First-principles data

| Formula | Space group | System | Method | Remark | Ionization potential [eV] |
|---|---|---|---|---|---|
| Hg3ZnTe4 (11-20) | R3m, #160 | film thickness 4.5 Å | PBEsol+D3 | - | 5.17 |
| HfS2 | - | nanosheet | r²SCAN | - | 6.73 |
| ScInSe2 (11-20) | R3m, #160 | film thickness 7.6 Å | HSE06 | - | 5.06 |
| Eu2PBr (11-20) | R-3m, #166 | film thickness 4.2 Å | HSE06 | - | 3.53 |
| TlAsF6 (11-20) | R-3, #148 | film thickness 11.3 Å | HSE06 | - | 9.99 |
| CdO (11-20) | P63/mmc, #194 | film thickness 9.6 Å | OFR2 | - | 5.16 |
| Rb2KAt3 | P-3m1 | (11-20) surface, 5.2 Å film | HSE06 | - | 5.87 |
| CsCrSe2 (11-20) | R-3m, #166 | film thickness 7.7 Å | HISS | - | 4.11 |
| In3GaSe4 | Pm | sheet, 1 layer | r2SCAN+D3(BJ) | doubtful | 6.25 |
| Ga4AlN3P2 (100) | C2, #5 | film thickness 3.8 Å | optB88-vdW | - | 4.86 |
| LiCl2 (100) | P-1, #2 | film thickness 14.0 Å | HSE06 | - | 8.07 |
| Bi2AsS2 (010) | C2/m, #12 | film thickness 6.1 Å | PBEsol | - | 4.89 |